Calculated properties

[transition-state theory on HSE06-D3(BJ)//r2SCAN+rVV10] otherwise H-saturated Si(001)(2×1), reaction Si2H6(g) → Si2H5* + H* (dissociative adsorption) at the two atoms of one dimer (bare Si and bare Si), 2.36 nm² cell (remark: r2SCAN+rVV10 missed its lab check on barriers): lg(k/s⁻¹), adsorbed state → TS, at 800 °C = 11.5, lg(k/s⁻¹), adsorbed state → TS, at 1000 °C = 11.7